First-principles data

In the lab, MnNaTe2 (P3m1) shows a density of 4.068 g/cm³ (single crystal, X-ray density, single-crystal X-ray diffraction).
Q: What does r2SCAN give for MnNaTe2 (space group I212121)?
A: The density is 4.35 g/cm^3, the energy above the convex hull of competing phases is 134 meV atom⁻¹ and the cohesive energy is 2.83 eV atom⁻¹.

Q: What does r2SCAN+rVV10 give for Rb2Pb2S3 (space group C2/c)?
A: The volume is 32 Å³ per atom.

Q: What does HSEsol give for Ba2HgO6W (space group C2)?
A: The magnetic moment is 0.0 Bohr magnetons per atom.

Task: estimate the r2SCAN result for As2Be2Sr (space group P-3m1) (no spin).
Answer: heat of formation -0.7 eV atom⁻¹